DFT-PBEsol predicts that WTiO4 (P21/c) (+1% uniaxial strain along [100]) has a density of states within about 0.4 eV of the Fermi level of 0.549 states/eV per atom.
DFT-PBEsol gives La₃FeAl₂O₉ (P4/mmm) (ε_biax = -1.2% in the (001) plane) a density of states within about 0.4 eV of the Fermi level of 0.169 states/eV per atom, a spin polarisation near the Fermi level of -53.33 %, a largest spin moment on one atom of 1.930 μB, an energy relative to the unstrained cell of 4.191 meV/atom and a mean in-plane stress, positive in tension of -5.272 GPa.
PW91 predicts that B2 platinum manganese (Pm3̄m) has a density of states within about 0.4 eV of the Fermi level of 0.478 states/eV per atom and a largest spin moment on one atom of 3.583 μB. Measurements on MnPt (P4/mmm) find an ordered moment of 4.3 μB (for Mn, neutron diffraction).
GFN1-xTB (tight binding) predicts that WMo2ReS8 (Cm) (remark: doubtful: it relaxed to a cell whose proportions differ from the given one's by over 8%) has a density of states within about 0.4 eV of the Fermi level of 0.214 states/eV per atom.
DFT-PBEsol predicts that Fe₂CoNi (Pmma) ((010) in-plane biaxial strain of +3%, no out-of-plane cell relaxation) has a density of states within about 0.4 eV of the Fermi level of 1.088 states/eV per atom, a spin polarisation near the Fermi level of -46.75 %, a largest spin moment on one atom of 2.645 μB, an energy relative to the unstrained cell of 18.65 meV/atom and a mean in-plane stress, positive in tension of 9.509 GPa.
DFT (LDA) gives TaW₂ReSe₈ (P6̄m2) a density of states within about 0.4 eV of the Fermi level of 0.415 states/eV per atom, a largest spin moment on one atom of 0.002 μB and a spin polarisation near the Fermi level of 5.91 %.
optB88-vdW predicts that HfZrN (Pm) ((001) in-plane biaxial strain of +1.5%, no out-of-plane cell relaxation) has a density of states within about 0.4 eV of the Fermi level of 0.516 states/eV per atom.
DFT (LDA) predicts that PbSnCl₆ (Pmma) (remark: doubtful) has a density of states within about 0.4 eV of the Fermi level of 0.601 states/eV per atom.
vdW-DF-cx predicts that Cu₂CrO₄ (C2/c) has a density of states within about 0.4 eV of the Fermi level of 0.723 states/eV per atom.
DFT-PBE gives TaWMoAsP₂ (Cm) a density of states within about 0.4 eV of the Fermi level of 0.411 states/eV per atom.
DFT-PBEsol gives tantalum ditelluride (P6₃/mmc) a density of states within about 0.4 eV of the Fermi level of 0.578 states/eV per atom.
DFT-PBE predicts that Si₂CGe (P3m1) (-1.5% axial strain in the [0001] direction) has a density of states within about 0.4 eV of the Fermi level of 0.165 states/eV per atom, an energy relative to the unstrained cell of 1.981 meV/atom and a uniaxial stress, positive in tension of -3.007 GPa.